Relaxed structures from a DFT study of the recoil ejection of N from the surface of bare AlN(10-10)

They can include metastable forms, forms that only their symmetry keeps from distorting, and reference structures, such as a clean host or a free molecule. Many lattices were held, and may come from another functional. Learned potentials proposed many of the starting structures, and made any amorphous part.

A slab (96 Al and 96 N atoms), relaxed in r2SCAN with the first 96 atoms held:
192
Lattice="5.8707 8.7729 0 -15.2412 8.7729 0 0 0 22.9" pbc="T T F"
N 0.482 2.393 2
N -4.598 5.318 2
N -1.861 6.78 2
N -9.679 8.242 2
N 0.877 8.242 2
N -6.941 9.704 2.001
N 3.615 9.704 2.001
N -4.203 11.166 2
N -12.021 12.628 2
N -1.465 12.628 2
N -9.284 14.091 2
N -6.546 15.553 2
Al -3.774 3.775 2.202
Al -1.037 5.237 2.201
Al -8.855 6.699 2.201
Al 1.701 6.699 2.201
Al -6.117 8.161 2.201
Al 4.439 8.161 2.201
Al -13.935 9.624 2.201
Al -3.379 9.624 2.201
Al -11.197 11.086 2.201
Al -0.641 11.086 2.201
Al -8.46 12.548 2.202
Al -5.722 14.01 2.201
Al -1.162 2.178 2.763
Al 1.576 3.64 2.763
N -2.057 3.853 2.841
Al -6.243 5.102 2.763
N 0.681 5.315 2.84
Al -3.505 6.564 2.763
N -7.137 6.777 2.84
N 3.419 6.777 2.84
Al -11.323 8.026 2.763
Al -0.767 8.026 2.763
N -4.399 8.239 2.84
Al -8.585 9.488 2.763
Al 1.971 9.488 2.763
N -12.217 9.701 2.84
N -1.661 9.701 2.84
Al -5.847 10.951 2.763
N -9.48 11.163 2.841
N 1.076 11.163 2.841
Al -3.11 12.413 2.763
N -6.742 12.625 2.841
Al -10.928 13.875 2.763
N -4.004 14.087 2.84
Al -8.19 15.337 2.763
N -9.085 17.012 2.84
N -0.898 1.683 4.64
N 1.84 3.146 4.64
N -5.979 4.608 4.64
N -3.241 6.07 4.64
N -11.059 7.532 4.64
N -0.503 7.532 4.64
N -8.321 8.994 4.64
N 2.235 8.994 4.64
N -5.583 10.456 4.64
N -2.846 11.918 4.64
N -10.664 13.381 4.64
N -7.926 14.843 4.64
Al -0.009 0.019 4.68
Al -5.09 2.944 4.681
Al -2.352 4.406 4.681
Al -10.17 5.868 4.68
Al 0.385 5.868 4.68
Al -7.432 7.33 4.68
Al 3.123 7.33 4.68
Al -4.695 8.792 4.68
Al -12.513 10.254 4.68
Al -1.957 10.254 4.68
Al -9.775 11.717 4.681
Al -7.038 13.179 4.681
Al -2.541 1.465 5.512
Al 0.197 2.927 5.512
N -3.437 3.143 5.536
Al -7.621 4.389 5.512
Al 2.934 4.389 5.512
N -0.699 4.605 5.535
Al -4.883 5.851 5.512
N -8.517 6.067 5.535
N 2.038 6.067 5.535
Al -12.702 7.313 5.512
Al -2.146 7.314 5.512
N -5.779 7.529 5.535
N 4.777 7.529 5.535
Al -9.964 8.776 5.512
Al 0.592 8.776 5.512
N -13.598 8.991 5.535
N -3.042 8.991 5.535
Al -7.226 10.238 5.512
N -10.86 10.453 5.535
N -0.304 10.453 5.535
Al -4.488 11.7 5.512
N -8.122 11.916 5.536
N -5.384 13.378 5.535
Al -9.569 14.624 5.512
N 0.473 2.411 7.322
Al -3.712 3.658 7.347
Al -0.974 5.121 7.346
N -4.608 5.335 7.323
Al -8.793 6.583 7.346
Al 1.763 6.583 7.346
N -1.87 6.798 7.322
Al -6.055 8.045 7.346
Al 4.501 8.045 7.346
N -9.688 8.26 7.322
N 0.868 8.26 7.322
Al -13.873 9.507 7.346
Al -3.317 9.507 7.346
N -6.951 9.722 7.323
N 3.605 9.722 7.323
Al -11.135 10.969 7.346
Al -0.579 10.969 7.346
N -4.213 11.184 7.322
Al -8.398 12.431 7.347
N -12.031 12.646 7.323
N -1.475 12.646 7.323
Al -5.66 13.893 7.346
N -9.293 14.108 7.323
N -6.555 15.57 7.322
Al -1.181 2.213 8.177
Al 1.557 3.675 8.177
N -2.069 3.876 8.218
Al -6.262 5.137 8.177
N 0.668 5.339 8.218
Al -3.524 6.6 8.177
N -7.15 6.801 8.218
N 3.406 6.801 8.218
Al -11.342 8.062 8.177
Al -0.786 8.062 8.177
N -4.412 8.263 8.218
Al -8.604 9.524 8.177
Al 1.952 9.524 8.177
N -12.23 9.725 8.218
N -1.674 9.725 8.218
Al -5.866 10.986 8.177
N -9.493 11.187 8.218
N 1.063 11.187 8.218
Al -3.128 12.448 8.177
N -6.755 12.649 8.218
Al -10.947 13.91 8.177
N -4.017 14.112 8.218
Al -8.209 15.372 8.177
N -9.097 17.036 8.218
N -0.885 1.659 10.016
N 1.853 3.121 10.016
N -5.965 4.583 10.016
N -3.228 6.045 10.016
N -11.046 7.507 10.016
N -0.49 7.507 10.016
N -8.308 8.969 10.016
N 2.248 8.969 10.016
N -5.57 10.432 10.016
N -2.832 11.894 10.016
N -10.651 13.356 10.016
N -7.913 14.818 10.016
Al -2.334 4.371 10.095
Al 0.404 5.834 10.095
Al -7.414 7.296 10.095
Al 3.142 7.296 10.095
Al -4.676 8.758 10.095
Al -12.495 10.22 10.095
Al -1.939 10.22 10.095
Al -9.757 11.682 10.095
Al 0.799 11.682 10.095
Al -7.019 13.144 10.095
Al -4.281 14.606 10.095
Al -9.361 17.531 10.095
Al -2.603 1.581 10.653
Al 0.135 3.044 10.653
Al -7.684 4.506 10.653
Al 2.872 4.506 10.653
Al -4.946 5.968 10.653
Al -12.764 7.43 10.653
Al -2.208 7.43 10.653
Al -10.026 8.892 10.653
Al 0.53 8.892 10.653
Al -7.288 10.354 10.653
Al -4.551 11.817 10.653
Al -9.631 14.741 10.653
N -3.427 3.125 10.859
N -0.69 4.588 10.859
N -8.508 6.05 10.859
N 2.048 6.05 10.859
N -5.77 7.512 10.858
N 4.786 7.512 10.858
N -13.588 8.973 10.859
N -3.032 8.973 10.859
N -10.851 10.436 10.859
N -0.295 10.436 10.859
N -8.113 11.898 10.859
N -5.375 13.361 10.859
